First-principles data

r2SCAN predicts that LiBaSeF (P4/nmm, no. 129) has an energy of formation of -2.8 eV per atom.
HSE06 predicts that Sn2Ge3Se2Te3 (Imm2, no. 44) (ε_[001] = +1.5%, uniaxial) has a calculated smallest direct gap of 0.279 eV, an energy relative to the unstrained cell of 0.530 meV/atom and a uniaxial stress, positive in tension of 0.409 GPa.
HSE06 gives PdBaAs (P-6m2, no. 187) (remark: doubtful: the average over energy may be far from the value at the Fermi level itself, and can even change the other way) a density of states within about 0.2 eV of the Fermi level of 0.399 states/eV per atom.
PBEsol gives Au4RhSc5 (P4/mmm, no. 123) (keeping the Sc5RhPd4 lattice) a density of states within about 0.2 eV of the Fermi level of 0.726 states/eV per atom.